With r2SCAN+rVV10 with HSE06 band edges, we obtain for R32 Ni3Se2(11-20) on P4/nmm LiOH(001) (remark: this method failed a lab check: a barrier's change between two metals on one substrate) an n-SBH of 1.98 eV and a p-SBH of 4.20 eV. With r2SCAN+rVV10, we obtain for hexagonal La(0001) grown on rhombohedral Ga₂O₃(0001) a shortest interatomic distance across the interface of 2.43 angstrom and an interfacial dipole shift of -0.285 eV. Calculations on the GaAs(100)/BeTe(100) heterojunction, fit 2 with r2SCAN+rVV10 with HSE06 band edges yield a valence band offset of GaAs with respect to BeTe of 0.0116 eV and a conduction band offset of GaAs with respect to BeTe of -1.07 eV. Calculations on P-3m1 La2O2Se(01-11) on F-43m SiGe(110) with r2SCAN+rVV10 yield a work of separation of 1.14 J m⁻², a shortest interatomic distance across the interface of 1.69 angstrom and an interfacial dipole shift of -1.67 eV. Calculations on Fm-3m NaCl(100) on P-3m1 Ho2O2Se(01-11) with r2SCAN+rVV10 yield a work of separation of 0.600 J m⁻², a shortest interatomic distance across the interface of 2.39 angstrom and an interfacial dipole shift of -0.685 eV. Calculations on Fm-3m BaS(100) on F-43m CdTe(100) with r2SCAN+rVV10 with HSE06 band edges yield a valence band offset of BaS with respect to CdTe of -1.33 eV and a conduction band offset of BaS with respect to CdTe of 0.448 eV. Calculations on P4/nmm LaOF(100) on Pm-3m SrTiO3(100), fit 2 with r2SCAN+rVV10 yield a work of separation of 2.04 J m⁻², a shortest interatomic distance across the interface of 1.85 angstrom and an interfacial dipole shift of -1.41 eV. Calculations on Fm-3m PbF2(110) on Pnma PbBi2S4(001) with r2SCAN+rVV10 with HSE06 band edges yield a valence band offset of PbF₂ with respect to PbBi₂S₄ of -2.23 eV and a conduction band offset of PbF₂ with respect to PbBi₂S₄ of 1.92 eV. With r2SCAN+rVV10, we obtain for Co₂Si(100) grown on CaS(100) a shortest interatomic distance across the interface of 2.19 angstrom and an interfacial dipole shift of 0.849 eV. Calculations on the a-Al₂O₃–MnTa interface with r2SCAN meta-GGA (remark: a learned potential made the glass) yield a work function Φ of the detached electrode of 3.94 eV and a W_sep (unrelaxed) of 2.74 J m⁻². With r2SCAN+rVV10, we obtain for PbTe(110) grown on CdZnTe₂(100) [zincblende (110)], fit 3 a work of separation of 0.721 J m⁻², a shortest interatomic distance across the interface of 2.85 angstrom and an interfacial dipole shift of -0.379 eV. Calculations on BaO(100) grown on TiO₂(112) (I4₁/amd) with r2SCAN+rVV10 yield a work of separation of 0.629 J m⁻², a shortest interatomic distance across the interface of 2.79 angstrom and an interfacial dipole shift of -1.91 eV. With r2SCAN+rVV10, we obtain for CaS(100) grown on BaS₃(100) a work of separation of 0.509 J m⁻², a shortest interatomic distance across the interface of 2.73 angstrom and an interfacial dipole shift of -0.552 eV. Calculations on P42/mnm ZnF2(101) on Pnma LaBO3(011) with r2SCAN+rVV10 yield a work of separation of 0.851 J m⁻², a shortest interatomic distance across the interface of 2.06 angstrom and an interfacial dipole shift of 1.41 eV. Calculations on MgBr₂(0001) grown on NiPS₃(001) with r2SCAN+rVV10 yield a work of separation of 0.203 J m⁻², a shortest interatomic distance across the interface of 3.63 angstrom and an interfacial dipole shift of -0.0239 eV. With r2SCAN+rVV10, we obtain for P63/mmc Ti(0001) on Pnma CaTiO3(100) (remark: this method failed a lab check: work of separation) a work of separation of 2.92 J m⁻². Calculations on RuHf₆Sb₂ (101̄0) in P6̄2m with r2SCAN meta-GGA yield a surface energy σ of 1.6 J m⁻². With r2SCAN+rVV10, we obtain for VTc(100) grown on SnO₂(110) (remark: this method failed a lab check: work of separation) a work of separation of 3.60 J m⁻². With r2SCAN+rVV10 with HSE06 band edges, we obtain for ZnO(112̄0) contacted by Au(111) (remark: this method failed a lab check: a barrier's change between two metals on one substrate) an n-SBH of 0.594 eV and a p-SBH of 1.93 eV. As measured, Au on ZnO has a Schottky barrier for electrons of 0.66 eV (film, N-doped layer, Zn-polar, grown at 300 C, ideality factor 1.8, I-V). With r2SCAN+rVV10, we obtain for Fm-3m LiCl(100) on F-43m CdTe(110) a work of separation of 0.162 J m⁻², a shortest interatomic distance across the interface of 2.76 angstrom and an interfacial dipole shift of -0.316 eV. With r2SCAN+rVV10, we obtain for NbC(100) grown on MgO(100) (remark: this method failed a lab check: work of separation) a work of separation of 0.577 J m⁻². With r2SCAN+rVV10 with HSE06 band edges, we obtain for 1L-PbI₂ contacted by ZrN(100) (remark: the sheet didn't stay whole; this method failed a lab check: a barrier's change between two contacts, against spectra) a p-SBH of 1.28 eV. With r2SCAN+rVV10 with HSE06 band edges, we obtain for P42/mnm SnO2(100) on R-3m CuInO2(01-12), fit 2 a valence band offset of SnO₂ with respect to CuInO₂ of -2.42 eV and a conduction band offset of SnO₂ with respect to CuInO₂ of -1.25 eV. Calculations on the ScAlO₃(001)/CaGeN₂(100) heterojunction with r2SCAN+rVV10 with HSE06 band edges yield a valence band offset of ScAlO₃ with respect to CaGeN₂ of -1.81 eV and a conduction band offset of ScAlO₃ with respect to CaGeN₂ of 0.712 eV.